Task: estimate the PBE0-D3(BJ) result for gaseous Ti(NEt2)(OMe)3.
Answer: molecular dipole moment 0.69 D, highest occupied molecular orbital (HOMO) energy -6.17 eV, theoretical E_gap (HOMO-LUMO) 5.63 eV, zero point energy 691.3 kJ/mol, S° at T = 298 K 606 J/(mol K) and harmonic frequency of the mode with the highest IR intensity 1193 1/cm

Q: What does PBE0-D3(BJ) give for gaseous W(OH)6?
A: The molecular dipole moment is 1.81 D, the highest occupied molecular orbital (HOMO) energy is -8.84 eV, the theoretical E_gap (HOMO-LUMO) is 6.25 eV, the zero point energy is 221.2 kJ/mol, the S° at T = 298 K is 410 J/(mol K) and the harmonic frequency of the mode with the highest IR intensity is 668 1/cm.

Q: What does scalar-relativistic r2SCAN give for an isolated pair of neutral N and Cs atoms (lowest electronic state found, positive if the Cs end is positive)?
A: The μ(R = 0.5 Å) is 3.16 D, the μ(R = 0.6 Å) is 0.93 D, the μ(R = 0.7 Å) is -3.09 D, the μ(R = 0.8 Å) is -1.59 D, the μ(R = 0.9 Å) is -0.22 D and the μ(R = 1 Å) is 0.99 D.

Q: What does rev-vdW-DF2 give for gaseous Ru(C5H7O3)3 (C5H7O3 has SMILES COC(=O)C=C(C)[O-]) (from the crystal with space group P-1, 2 formula units per primitive cell, hypothetical packing copied from the Al analogue)?
A: The electric dipole moment is 2.42 D and the average Ru-O bond distance is 2.013 Å.